First-principles data

## YTeSe [Cmcm, orthorhombic]
r2SCAN+rVV10, for the best-conducting or the mean polarisation results
photon energy at which the interband ε2 reaches 1 for the best-conducting or the mean polarization: 0.66 eV
energy of the first plasmon for the polarisation of highest conductivity or averaged over polarisations: 2.34 eV

## SrCuSi [P-6m2]
r2SCAN, for the best-conducting or the mean polarisation results
photon energy at which the interband ε2 reaches 1 for the best-conducting or the mean polarization: 0.43 eV
energy of the first plasmon for the polarisation of highest conductivity or averaged over polarisations: 3.09 eV

## SrPtSb [P-6m2]
r2SCAN, for the best-conducting or the mean polarisation results
photon energy at which the interband ε2 reaches 1 for the best-conducting or the mean polarization: 0.87 eV
energy of the first plasmon for the polarisation of highest conductivity or averaged over polarisations: 3.32 eV

## NaHfS2 [R-3m]
r2SCAN+rVV10, for the best-conducting or the mean polarisation results
photon energy at which the interband ε2 reaches 1 for the best-conducting or the mean polarization: 2.93 eV
energy of the first plasmon for the polarisation of highest conductivity or averaged over polarisations: 1.99 eV

## ScRuP [P-62m]
r2SCAN, for the best-conducting or the mean polarisation results
photon energy at which the interband ε2 reaches 1 for the best-conducting or the mean polarization: 0.38 eV
energy of the first plasmon for the polarisation of highest conductivity or averaged over polarisations: 20.38 eV

## KNa2MgP [P4/nmm, tetragonal]
r2SCAN+rVV10, for the best-conducting or the mean polarisation results
photon energy at which the interband ε2 reaches 1 for the best-conducting or the mean polarization: 2.27 eV
energy of the first plasmon for the polarisation of highest conductivity or averaged over polarisations: 1.94 eV

## PdSeS [P2_12_12_1, orthorhombic]
r2SCAN, for the best-conducting or the mean polarisation results
photon energy at which the interband ε2 reaches 1 for the best-conducting or the mean polarization: 0.79 eV

## NaLi3N [P3m1, trigonal]
r2SCAN+rVV10, for the best-conducting or the mean polarisation results
photon energy at which the interband ε2 reaches 1 for the best-conducting or the mean polarization: 1.40 eV
energy of the first plasmon for the polarisation of highest conductivity or averaged over polarisations: 1.55 eV

## Hg3AsF6 [Immm, orthorhombic]
r2SCAN, for the best-conducting or the mean polarisation results
photon energy at which the interband ε2 reaches 1 for the best-conducting or the mean polarization: 7.34 eV
energy of the first plasmon for the polarisation of highest conductivity or averaged over polarisations: 4.27 eV

## BaPtP [P-6m2, hexagonal]
r2SCAN, for the best-conducting or the mean polarisation results
photon energy at which the interband ε2 reaches 1 for the best-conducting or the mean polarization: 0.81 eV

## KBaBi2O6 [I-42m, tetragonal]
r2SCAN+rVV10, for the best-conducting or the mean polarisation results
photon energy at which the interband ε2 reaches 1 for the best-conducting or the mean polarization: 2.03 eV
energy of the first plasmon for the polarisation of highest conductivity or averaged over polarisations: 1.63 eV

## Li2Sb [P-62m], wavelength: 555, thickness: 10
PBEsol, for the best-conducting or the mean polarisation results
photon energy at which the interband ε2 reaches 1 for the best-conducting or the mean polarization: 0.91 eV

## Li5Pt3B [P-62m, hexagonal]
r2SCAN, for the best-conducting or the mean polarisation results
photon energy at which the interband ε2 reaches 1 for the best-conducting or the mean polarization: 0.49 eV
energy of the first plasmon for the polarisation of highest conductivity or averaged over polarisations: 1.50 eV

## Zr2BBr2 [P-3m1, trigonal]
r2SCAN, for the best-conducting or the mean polarisation results
photon energy at which the interband ε2 reaches 1 for the best-conducting or the mean polarization: 0.99 eV
energy of the first plasmon for the polarisation of highest conductivity or averaged over polarisations: 19.43 eV

## LuTe [P-6m2]
r2SCAN+rVV10, for the best-conducting or the mean polarisation results
photon energy at which the interband ε2 reaches 1 for the best-conducting or the mean polarization: 1.35 eV
energy of the first plasmon for the polarisation of highest conductivity or averaged over polarisations: 0.88 eV

## SrNb3O6 [P-62m, hexagonal]
r2SCAN, for the best-conducting or the mean polarisation results
photon energy at which the interband ε2 reaches 1 for the best-conducting or the mean polarization: 0.33 eV
energy of the first plasmon for the polarisation of highest conductivity or averaged over polarisations: 4.72 eV

## Cs4Br3F2 [P-1, triclinic]
r2SCAN, for the best-conducting or the mean polarisation results
photon energy at which the interband ε2 reaches 1 for the best-conducting or the mean polarization: 1.62 eV
energy of the first plasmon for the polarisation of highest conductivity or averaged over polarisations: 2.41 eV

## BaGaN [P4/nmm, tetragonal]
r2SCAN+rVV10, for the best-conducting or the mean polarisation results
photon energy at which the interband ε2 reaches 1 for the best-conducting or the mean polarization: 0.73 eV
energy of the first plasmon for the polarisation of highest conductivity or averaged over polarisations: 0.61 eV

## KSr3F6 [R-3m]
r2SCAN, for the best-conducting or the mean polarisation results
photon energy at which the interband ε2 reaches 1 for the best-conducting or the mean polarization: 10.22 eV
energy of the first plasmon for the polarisation of highest conductivity or averaged over polarisations: 1.69 eV

## Ta2Si2N5 [P-6m2, hexagonal]
r2SCAN+rVV10, for the best-conducting or the mean polarisation results
photon energy at which the interband ε2 reaches 1 for the best-conducting or the mean polarization: 2.07 eV
energy of the first plasmon for the polarisation of highest conductivity or averaged over polarisations: 0.91 eV

## NeHg2SbF6 [P2/m, monoclinic]
r2SCAN+rVV10, for the best-conducting or the mean polarisation results
photon energy at which the interband ε2 reaches 1 for the best-conducting or the mean polarization: 4.90 eV
energy of the first plasmon for the polarisation of highest conductivity or averaged over polarisations: 3.23 eV

## Ca2YS3 [P-3m1, trigonal]
r2SCAN, for the best-conducting or the mean polarisation results
photon energy at which the interband ε2 reaches 1 for the best-conducting or the mean polarization: 0.96 eV
energy of the first plasmon for the polarisation of highest conductivity or averaged over polarisations: 1.91 eV

## Lu2SnC MAX phase
r2SCAN, for the best-conducting or the mean polarisation results
photon energy at which the interband ε2 reaches 1 for the best-conducting or the mean polarization: 0.85 eV

## NaSrSbI2 [P4/nmm, tetragonal]
r2SCAN, for the best-conducting or the mean polarisation results
photon energy at which the interband ε2 reaches 1 for the best-conducting or the mean polarization: 0.58 eV
energy of the first plasmon for the polarisation of highest conductivity or averaged over polarisations: 2.27 eV

## WI2F6 [Fmm2, orthorhombic]
r2SCAN, for the best-conducting or the mean polarisation results
photon energy at which the interband ε2 reaches 1 for the best-conducting or the mean polarization: 0.58 eV

## ZrBrCl2 [Cmcm, orthorhombic]
r2SCAN, for the best-conducting or the mean polarisation results
photon energy at which the interband ε2 reaches 1 for the best-conducting or the mean polarization: 0.41 eV
energy of the first plasmon for the polarisation of highest conductivity or averaged over polarisations: 2.21 eV

## Li3H2 [P6_3/mmc, hexagonal]
r2SCAN, for the best-conducting or the mean polarisation results
photon energy at which the interband ε2 reaches 1 for the best-conducting or the mean polarization: 2.18 eV
energy of the first plasmon for the polarisation of highest conductivity or averaged over polarisations: 2.01 eV

## NaHfSe2 [R-3m, rhombohedral]
r2SCAN+rVV10, for the best-conducting or the mean polarisation results
photon energy at which the interband ε2 reaches 1 for the best-conducting or the mean polarization: 2.34 eV
energy of the first plasmon for the polarisation of highest conductivity or averaged over polarisations: 1.73 eV

## Li5HgBi [R3m, rhombohedral], wavelength: 555, thickness: 10
r2SCAN, for the best-conducting or the mean polarisation results
photon energy at which the interband ε2 reaches 1 for the best-conducting or the mean polarization: 0.65 eV

## YZnSi [P-6m2]
r2SCAN+rVV10, for the best-conducting or the mean polarisation results
photon energy at which the interband ε2 reaches 1 for the best-conducting or the mean polarization: 0.85 eV
energy of the first plasmon for the polarisation of highest conductivity or averaged over polarisations: 15.01 eV

## RbHf2Se6 [Immm, orthorhombic]
r2SCAN+rVV10, for the best-conducting or the mean polarisation results
photon energy at which the interband ε2 reaches 1 for the best-conducting or the mean polarization: 1.49 eV
energy of the first plasmon for the polarisation of highest conductivity or averaged over polarisations: 14.63 eV

## Ba2PbSbO6 [Fm-3m]
r2SCAN, for the best-conducting or the mean polarisation results
photon energy at which the interband ε2 reaches 1 for the best-conducting or the mean polarization: 2.69 eV
energy of the first plasmon for the polarisation of highest conductivity or averaged over polarisations: 1.34 eV